DFT results

According to DD-PBE0 on HSE06 geometries, interstitial Rh in 4H-SiC in P63mc (4H polytype, charge +1, spin 1, about C3v symmetry, nucleus: C with 4 Si at 1.88 to 1.90 Å, 5.0 Å from the atom with the most spin, mean of 6 alike) (remark: the ground state is unsure) has an A_iso(¹³C) of 3.45 MHz, a ¹³C anisotropic hyperfine parameter b (A∥ = a + 2b) of 0.27 MHz and a N↑ − N↓ in the atom's Voronoi cell of 0.005 electrons.

At the PBEsol on HSE06 geometries level, Au_C in carbon in Fd-3m (charge -2, spin 1/2, about Cs symmetry, nucleus: C with 4 C at 1.52 to 1.55 Å, 5.35 Å from the atom with the most spin, mean of 2 alike) shows an A_iso(¹³C) of 28.5 MHz, a ¹³C anisotropic hyperfine parameter b (A∥ = a + 2b) of 1.92 MHz and a N↑ − N↓ in the atom's Voronoi cell of 0.017 electrons.